(010)-oriented S3SiZn surface (Cc), 16.7 Å film by DFT (PBE) → calculated band gap 1.75 eV
As2Ni4Zr (P42/mnm) by DFT (PBEsol) → volume per atom 13.0 A^3/atom
(001)-oriented rocksalt MnO surface, 13.3 Å film by DFT (PBEsol) (remark: not the ground state; doubtful: it includes the strain energy of another functional's geometry) → surface energy per unit area 0.80 J/m2
(110)-oriented Fe2NiPt surface (Pmmm), 4.2 Å film by DFT (PBEsol) → average nearest-neighbor distance 2.440 angstrom, slab thickness between the outermost nuclei 2.223 angstrom, shortest interatomic distance d_min 2.407 angstrom
(110)-oriented inverse Heusler Fe2NiSi surface, 3.9 Å film by DFT (PBEsol) → work function 4.86 eV
Pt3Sc2Si2, (010) film, about 13 Å thick, with Hf for the outermost Sc by DFT-LDA → work function 4.41 eV
(110)-oriented CoCuNi2 surface (Pmm2), 6.0 Å film by DFT (PBEsol) → average nearest-neighbor distance 2.414 angstrom, slab thickness between the outermost nuclei 4.157 angstrom, shortest interatomic distance d_min 2.393 angstrom
Li2O6TeZr (R3), neutral point defect V_Te, 40-atom cell, from the pure elements by r2SCAN meta-GGA → E_form 13.89 eV
ordered Bi2Te0.5Se0.5 (P-3m1) by GFN1-xTB (tight binding) (remark: doubtful: it relaxed to a cell whose proportions differ from the given one's by over 8%) → stiffness matrix element C11 94.44 GPa, stiffness matrix element C12 74.76 GPa, stiffness matrix element C13 79.57 GPa, stiffness matrix element C33 106.4 GPa, stiffness matrix element C44 -48.68 GPa
ordered K6CTe0.5Se0.5 (P2/m) by PBE+D3(BJ) (remark: doubtful: it includes the strain energy of another functional's geometry) → E_mix (ref. K6CSe and K6CTe, both R-3m) -0.959 meV/atom
Al4C5Hf2 (R-3m), neutral point defect V_C (next to 6 Hf), 33-atom cell, from the pure elements by DFT (PBE) → E_form 1.52 eV
Hf3ZrS8 (P2/m), sheet, 2 layers by HSE06@PBE → calculated band gap 2.04 eV
ordered Mg0.25Cd0.5Zn0.25O (Pm), neutral point defect V_Cd (site 2 of 2), 32-atom cell by DFT (PBEsol) → mean outward relaxation of the nearest neighbours around the defect 0.201 angstrom, maximum change in position of a host atom 0.570 angstrom
CdMgSSe (R3m), (11-20) surface, 4.2 Å film by HSE06@PBE → valence band maximum below the vacuum level 6.91 eV
HgZn3S4 (Cm), (010) surface, 9.8 Å film by Stillinger-Weber (force field) (remark: doubtful: the cell isn't fully relaxed) → surface energy per unit area 1.02 J/m2
tiemannite (HgSe), (110) slab, 15.5 Å film by PBE+D3(BJ) → calculated smallest valence-to-conduction band gap at the same k-point 0.154 eV; vs experiment: bulk HgSe (F-43m): band gap = 0.0 eV (zero-gap material)
vacancy-ordered double perovskite Cs2TeCl6 (Fm-3m), (111) surface, 18.1 Å film by optB88-vdW → valence band maximum below the vacuum level 6.29 eV
InS, sheet by DFT (PBEsol) → a 3.844 angstrom, b lattice parameter 6.658 angstrom, average nearest-neighbor distance 2.517 angstrom, thickness t measured between outermost atomic centres 5.153 angstrom, In–neighbour distance averaged over the 4 closest atoms 2.582 angstrom
(110)-oriented chalcopyrite As2BeSn surface (I-42d), 4.0 Å film by RPBE → electron affinity (EA) 4.05 eV
RuNi (P4/mmm), (101) surface, 8.5 Å film by DFT (PBE) → surface energy per unit area 2.03 J/m2
(100)-oriented C6MoSi2Ti3 surface (C2), 4.8 Å film by r2SCAN meta-GGA → mean density of states in a window of roughly ±0.2 eV centred on E_F 0.268 states/eV per atom
(0001)-oriented beta-Ge3N4 surface (P63/m), 6.2 Å film by DFT (PBE) → electron affinity (EA) 4.93 eV
Cu6IrRh (P-6m2), neutral point defect C_i, 24-atom cell by DFT (PBE) → mean density of states in a window of roughly ±0.4 eV centred on E_F 0.622 states/eV per atom
Na5Li3F8 (I4/mmm) by DFT (PBEsol) → volume per atom 10.9 A^3/atom